Computed values

orthorhombic Pd7Se4 in P21212, at 300 K
functional: DFT (r2SCAN)
remark: metallic, and in good metals electrons carry most of the heat; the lattice part leaves out scattering by electrons, so may be too high
κ_el at 300 K from the Wiedemann–Franz relation: 7.9 W m⁻¹ K⁻¹
κ_L along a: 1.2 W m⁻¹ K⁻¹
κ_L,b: 1.4 W m⁻¹ K⁻¹
lattice thermal conductivity along [001]: 1.7 W m⁻¹ K⁻¹

Ra2ScO3F in I4mm
functional: DFT (r2SCAN)
mean onsite force constant of the radium atoms: 108 N/m
mean onsite force constant of the scandium atoms: 263 N/m
mean onsite force constant of the oxygen atoms: 126 N/m
mean onsite force constant of the fluorine atoms: 45 N/m